| Crystal | Space group | Case | Method | Remark | Result | experimental value |
|---|---|---|---|---|---|---|
| NbV2W3Mo6 | Cmmm | (010) surface, 14.0 Å film | MS-PBEl | - | work function 4.07 eV | - |
| Hf₃Ir₂Au₃ | P6̄2m, No. 189 | Cd_Au, 1 in 9 | hybrid DFT (HSE06) | doubtful: it includes the strain energy of another functional's geometry | substitution energy 0.36 eV | - |
| Au3Cu2In | Cmmm | (010) surface, 12.9 Å film | DFT (r2SCAN) | - | mean distance to the nearest neighbour 2.658 Å; distance between the film's outermost nuclei 11.57 Å; shortest distance between two atoms 2.596 Å | - |
| MnZn₂N₃ (100) surface | Cmc2₁, No. 36 | 9.4 Å film | DFT (PBEsol) | not the ground state | density of states within about 0.2 eV of the Fermi level 0.296 states/eV per atom; spin polarisation near the Fermi level -26.02 %; largest spin moment on one atom 1.356 μB | - |
| HoTiGe (001) surface | P4/nmm, No. 129 | 7.6 Å film | PBEsol+SOC | - | work function 2.80 eV | - |
| K₂PdTe₂ | C2/m, No. 12 | neutral Heᵢ, 35-atom cell | HSEsol | - | calculated widest gap near the Fermi level 0.935 eV; calculated gap between filled and empty levels 0.935 eV | - |
| Mn₅ZnGa₄ | P4/mmm, No. 123 | - | hybrid DFT (HSE06) | - | calculated band gap 0.00 eV | - |
| In₅GaSe₃S₃ | Cm, No. 8 | - | r2SCAN+D3(BJ)-ATM | - | formation energy -0.70 eV per atom | - |
| post-perovskite MgGeO₃ | Cmcm, No. 63 | - | DFT (r2SCAN) | - | lattice constant a 2.809 Å; lattice constant b 9.342 Å; lattice constant c 6.931 Å | - |
| La₂W₃O₁₂ | C2/c, No. 15 | - | HSEsol | - | calculated widest gap near the Fermi level 5.354 eV; calculated gap between filled and empty levels 5.354 eV | - |
| Al₅PSb₄ (112̄0) surface | R3m, No. 160 | 6.4 Å film | hybrid DFT (HSE06) | - | calculated band gap 0.66 eV | - |
| Sc₂FePt (110) surface | P4/mmm, No. 123 | 9.0 Å film | mBEEF | - | density of states within about 0.2 eV of the Fermi level 0.676 states/eV per atom; spin polarisation near the Fermi level -7.49 %; largest spin moment on one atom 2.784 μB | - |
| beta-LiPb | Pm3̄m, No. 221 | Ni_Li, 6.25% Ni | vdW-DF-cx | - | density of states within about 0.4 eV of the Fermi level 0.382 states/eV per atom | - |
| Au₂AgInSb (112̄0) surface | P3m1, No. 156 | 6.4 Å film | r2SCAN+SOC | doubtful: it includes the strain energy of another functional's geometry | surface energy 0.61 J/m² | - |
| Fe3Pt4PdNi4 | Pm | neutral Pd-on-Fe antisite (next to 6 Ni, 2 Pd and 4 Pt), 24-atom cell | hybrid DFT (HSE06) | - | density of states within about 0.4 eV of the Fermi level 0.302 states/eV per atom; spin polarisation near the Fermi level -26.79 %; net spin moment of the cell 29.39 μB; largest spin moment on one atom 3.650 μB | - |
| Sn₂Ge₅ | P1̄, No. 2 | Sb_Ge (site 2 of 5), 1 in 20 | r2SCAN+D3(BJ)+SOC | - | density of states within about 0.4 eV of the Fermi level 0.163 states/eV per atom | - |
| YRe4Si2 | P42/mnm | (001) surface, 6.2 Å film | HSE12s | - | calculated band gap 0.00 eV | - |
| BaSr3Ir2O8 | Amm2 | - | DFT (r2SCAN) | - | formation energy -2.17 eV per atom | - |
| Mg₂Ir₅AlB₂ | P4/mbm, No. 127 | neutral V_Ir (14-fold site), 40-atom cell | DFT (LDA) | - | density of states within about 0.4 eV of the Fermi level 0.288 states/eV per atom | - |
| Rb₂K₄SbBi | P6̄m2, No. 187 | Sr_Rb (next to 3 Bi and 6 K), 25% Sr | hybrid DFT (HSE06) | - | calculated gap between filled and empty levels 0.000 eV | - |
| TiMnRhCo | F4̄3m, No. 216 | - | WC | - | magnetic moment 1.21 μB per atom | - |
| Ir₂RhCo₃ (112̄0) surface | P3m1, No. 156 | 7.9 Å film | SOGGA | - | work function 4.63 eV | - |
| hydrophilite (CaCl₂) | - | - | DFT (PBEsol) | doubtful | lattice constant a 6.279 Å | a = 6.24, c = 4.2 Å (on the paper's own axes) |
| MoO₃-II | P2₁/m, No. 11 | Fe_Mo, 1 in 8 | r2SCAN+rVV10 | - | lattice constant a 3.962 Å; lattice constant b 3.677 Å; lattice constant c 7.104 Å; mean distance from the doped site to its 4 nearest neighbours 1.934 Å; change in volume per atom 2.314 % | - |
| PtNiAl₃ | P3m1, No. 156 | - | DFT (r2SCAN) | - | lattice constant a 4.109 Å; lattice constant c 15.18 Å | - |
| Rb₂AgBiCl₆ | I4/m, No. 87 | - | DFT (r2SCAN) | - | lattice constant a 7.408 Å; lattice constant c 11.00 Å | - |
| Co₆BSn₂ (111) surface | Fm3̄m, No. 225 | 12.9 Å film | DFT (r2SCAN) | - | mean distance to the nearest neighbour 2.111 Å; distance between the film's outermost nuclei 11.74 Å; shortest distance between two atoms 1.939 Å | - |
| alpha-CuI₂O₆ | - | - | HLE16 | - | calculated widest gap near the Fermi level 2.249 eV; calculated gap between filled and empty levels 0.641 eV | - |
| SrAuP (112̄0) surface | P6̄m2, No. 187 | 8.6 Å film | DFT (LDA) | - | ionization energy 3.41 eV | - |
| K₂Li₂ThS₄ | C2/m, No. 12 | Ca_K, 1 in 8 | MS0 | doubtful: the moment doesn't fit the electron count, so bands are partly filled on this k-mesh | calculated widest gap near the Fermi level 2.513 eV; calculated gap between filled and empty levels 0.000 eV | - |
| Ca2RuAg3O6 | C2/m | - | hybrid DFT (HSE06) | not the ground state | calculated widest gap near the Fermi level 1.508 eV; calculated gap between filled and empty levels 1.508 eV; largest spin moment on one atom 2.194 μB | - |
| ZrNbBi | Fmmm | - | DFT (PBEsol) | - | density of states within about 0.4 eV of the Fermi level 0.581 states/eV per atom; shear modulus (Hill average) 25.38 GPa; Young's modulus (Hill average) 71.00 GPa; Poisson's ratio (Hill average) 0.399; longitudinal speed of sound in a polycrystal 3.891 km/s; transverse speed of sound in a polycrystal 1.595 km/s | - |